Simulation summary

Cd5Hg3Te9Tl2 (space group No. 8); r2SCAN+rVV10; atomic volume: 34.3 Å³/atom
NbWS5 (space group Pm); r2SCAN+rVV10; magnetic moment per atom: 0.00 μB/atom
chalcopyrite CdGeP2 (space group I-42d); r2SCAN; computed band gap E_g: 1.23 eV; vs expt.: band gap = 1.72 eV (chalcopyrite, 300 K, direct, undoped)
Mn2Rh3O8H (space group R-3m); r2SCAN (remark: the magnetic order is undecided); maximum local magnetic moment: 2.93 Bohr magnetons; saturation magnetization: 0.00 T
CCr6Ga2GeN2 (space group No. 63); r2SCAN; density: 6.71 g/cm3; energy relative to competing phases: 36 meV/atom; atomization energy per atom: 4.28 eV/atom; Fermi-level density of states: 0.42 per eV per atom
Ge2La2Pd (space group No. 141); PBEsol; density: 7.36 g/cm3; Fermi-level density of states: 0.55 per eV per atom
Mn2SnO6 (space group P42/mnm); r2SCAN+U; enthalpy of formation: -1.83 eV/atom
RhSc2Si2 (space group No. 12); r2SCAN; magnetic moment per atom: 0.00 μB/atom
C12F6NiTi (space group No. 147); r2SCAN+rVV10; density: 3.02 g/cm3; energy relative to competing phases: 40 meV/atom; atomization energy per atom: 6.61 eV/atom; Fermi-level density of states: 0.09 per eV per atom
BaMgTe3 (space group P21/c); r2SCAN; atomic volume: 38.3 Å³/atom
Mg2Ta7V2Be32C26 (space group P4/mmm); r2SCAN; modulus of elasticity in shear: 207 GPa; elastic modulus: 471 GPa
TiSi2N4 (space group Pnma); r2SCAN; enthalpy of formation: -1.37 eV/atom
I2Mg5O12 (space group No. 148); r2SCAN; modulus of elasticity in shear: 78 GPa; elastic modulus: 197 GPa
Fr4MnCl6 (space group I4/mmm); r2SCAN+U+rVV10; bulk modulus B_0: 20 GPa
Co6NiPd (space group No. 225); r2SCAN; atomic volume: 11.4 Å³/atom
Fe7Ti6Zn5 (space group No. 164); r2SCAN; magnetic moment per atom: 0.45 μB/atom